Calculated properties

According to SCAN, Pt3Al [P-6m2] has a N(E) within ~0.2 eV of E_F of 0.446 states/eV per atom.

At the MS2 level, cubic Al2ScZn [No. 216] shows a formation energy per atom of -0.1 eV per atom.

At the AM05 level, hexagonal ordered Mg0.75Hg0.25O [No. 187] shows a cell volume per atom of 13 Å3/atom.

According to PET-OMat-S (machine-learned potential), trigonal ordered MgS0.5Te0.5 [No. 156] (-2% uniaxial strain along [0001]) has a cell volume per atom of 28 Å3/atom.